Computed values

Sr2GdO4 (Pbam, #55), (0 1 0) facet, d_slab = 10.0 Å; GGA-PBEsol; magnetic moment 0.86 μ_B/atom